Simulation summary

finite-field PBEsol run on hydroxylated α-cristobalite SiO2(101) (single silanols, 4.9 OH/nm²), those unreacted O-H bonds that were held in place (2 per cell) around the step Ta-O-H* + HfCl4 → Ta-O-HfCl3* + HCl (earlier: TaCl5 binds at O-H and loses Cl as HCl, then H2O replaces the grafted group's Cl with OH, releasing HCl (four times)), in-plane cell area of 1.6 nm² (remark: not checked against measurements; the product may have lower forms; each bond is taken as a local mode) finished: summed infrared intensity of their stretches (after the step, field normal to the surface) = 6 km/mol
finite-field PBEsol run on β-Si3N4(0001) with 6.0 NH2 and 6.0 NH per nm², those unreacted N-H bonds that were held in place (23 per cell) around the step N-H* + SiHCl3 → N-SiHCl2* + HCl, 1.5 nm² cell (remark: not checked against measurements; the product may have lower forms; each bond is taken as a local mode) finished: summed infrared intensity of their stretches (after the step, field normal to the surface) = 201 km/mol
finite-field PBEsol run on Si(100)-(2×1), with one NH2 and one H on each dimer, and every NH2 on the same side of the row, those unreacted Si-H bonds that were held in place (1 per cell) around the step N-H* + HfCl4 → N-HfCl3* + HCl, 1.2 nm² cell (remark: not checked against measurements; each bond is taken as a local mode) finished: summed infrared intensity of their stretches (before the step, field normal to the surface) = 17 km/mol
finite-field PBEsol run on hydroxylated α-Al2O3(0001), with 15.3 bridging OH per nm², those unreacted O-H bonds that were held in place (13 per cell) around the step O-H* + (O)2HfCl2* → (O)3HfCl* + HCl (earlier: HfCl4 binds at O-H and loses Cl as HCl, then the grafted group loses Cl as HCl to another O-H), 1.4 nm² cell (remark: not checked against measurements; each bond is taken as a local mode) finished: summed infrared intensity of their stretches (before the step, field normal to the surface) = 84 km/mol